compound	space group	case	method	CBM effective mass [m_0]	observed
Pb2HfTiO6	P4mm	-0.75% biaxial strain in the (100) plane	AM05	0.50	-
10H-zinc sulfide	-	(0001) in-plane biaxial strain of +1.6%, no out-of-plane cell relaxation	r²SCAN	0.19	unstrained ZnS (hexagonal (C6v)): electron mass 0.28 m_e (single crystal)